{"formula": "Ge3N4", "sg": "No. 65", "xc": "r2SCAN", "net magnetization [μB/atom]": 0.00}